amorphous Al<sub>2</sub>O<sub>3</sub> bearing 7.2 fluorine atoms per square nanometer, surface Al atom (bonded to 2 F and O, and to C of the adsorbate; level with the adsorbate-free surface's top heavy atom) beside reacted InMe3 (split into C2H6In (on F) and CH3 (on Al)), coverage 0.90 per nm²; r2SCAN ΔSCF on r2SCAN+rVV10 geometries (remark: its lab check passed, but had no case like this; one small patch, and a learned potential made the glass; the surface is metastable, as it has a lower form; its calibration, in a metal, may not carry over; other products may be lower); core-level Al 2p3/2 binding energy (from the vacuum level of the adsorbate-free surface, calibrated to one measured line): 81.20 eV